Calculated properties

When tetragonal Ba4Mg3Al (space group P4/mmm, No. 123) is calculated with r²SCAN, the spectral width of the hyperbolic regime is 0.00 eV and the average interband ε₂ between 800 and 2500 nm is 27.
We ran r²SCAN on Mg2Rh3In (space group Cmmm) and found that its spectral width of the hyperbolic regime is 0.00 eV and its average interband ε₂ between 800 and 2500 nm is 20.
We ran r²SCAN on hexagonal CoRu3 (space group P-6m2, No. 187) and found that its spectral width of the hyperbolic regime is 0.00 eV and its average interband ε₂ between 800 and 2500 nm is 58.
We ran r²SCAN on tetragonal LaY5Ag4 (space group P4/mmm, No. 123) and found that its spectral width of the hyperbolic regime is 0.00 eV and its average interband ε₂ between 800 and 2500 nm is 38.
When monoclinic Ca3Rh2Zn4 (space group C2/m, No. 12) is calculated with r²SCAN, the spectral width of the hyperbolic regime is 0.00 eV and the average interband ε₂ between 800 and 2500 nm is 36.
When tetragonal LaNi4P3 (space group P4/mmm, No. 123) is calculated with r²SCAN, the spectral width of the hyperbolic regime is 0.00 eV and the average interband ε₂ between 800 and 2500 nm is 37.
When rhombohedral Sr2MgIr (space group R3m, No. 160) is calculated with r2SCAN+rVV10, the spectral width of the hyperbolic regime is 0.00 eV and the average interband ε₂ between 800 and 2500 nm is 19.
We ran r²SCAN on Mg4In4Ga (space group I4/mmm) and found that its spectral width of the hyperbolic regime is 0.00 eV and its average interband ε₂ between 800 and 2500 nm is 73.
When Y4GePSe2 (space group P2/m) is calculated with r²SCAN, the spectral width of the hyperbolic regime is 0.00 eV and the average interband ε₂ between 800 and 2500 nm is 2.1.
When orthorhombic ScNiIrZn (space group Pmmm, No. 47) is calculated with r²SCAN, the spectral width of the hyperbolic regime is 0.00 eV and the average interband ε₂ between 800 and 2500 nm is 41.
When tetragonal HgTl2Pb2 (space group I4/mmm, No. 139) is calculated with r²SCAN, the spectral width of the hyperbolic regime is 0.00 eV and the average interband ε₂ between 800 and 2500 nm is 44.
We ran r²SCAN on tetragonal TiMoN2 (space group P4/mmm, No. 123) and found that its spectral width of the hyperbolic regime is 0.00 eV and its average interband ε₂ between 800 and 2500 nm is 58.